{"compound": "In2Bi3", "space_group": "I-43d", "method": "r2SCAN", "atomic volume [Å³ per atom]": 32.6}